Computed values

| crystal | symmetry | case | functional | remark | surface energy [J m-2] |
|---|---|---|---|---|---|
| La-Ga compound La5Ga2 | C2/c | (001) surface plane, 8.7 Å film | r²SCAN+D3(BJ) | - | 0.99 |
| Pd-Al compound Pd2Al | Pnma | (100) surface plane, 10.8 Å film | PBEsol | - | 1.89 |
| titanium ruthenium boride (Ti2RuB2) | P4/mbm | (100) surface plane, 8.7 Å film | HISS | doubtful: it includes the strain energy of another functional's geometry | 4.24 |
| UCoP2 | P4/nmm | (100) surface, 5.5 Å film | r²SCAN | doubtful: the cell isn't fully relaxed | 1.68 |
| Ta-Al compound Ta2Al | I4/mcm | (101) surface plane, 9.9 Å film | r²SCAN | - | 2.54 |
| sodium lithium antimonide (NaLi2Sb) | Fm-3m | (110) surface plane, 21.5 Å film | PET-MAD-S 1.6 (machine-learned potential) | - | 0.57 |
| Ba-Ir-Ga compound BaIrGa2 | P63/mmc | (10-10) surface plane, 3.7 Å film | SG4 | doubtful: it includes the strain energy of another functional's geometry | 1.12 |
| copper germanide (Cu8Ge) | I4/mmm | (110) surface plane, 10.7 Å film | MACE-MPA-0 (machine-learned potential) | - | 1.55 |